Computed values

At the PBE level, CuAu-ordered Ga₀.₅Al₀.₅N in P4̄m2, tetragonal (remark: doubtful: it includes the strain energy of another functional's geometry) shows an energy difference ΔE with respect to the Pmn21 phase of 9.81 meV per atom.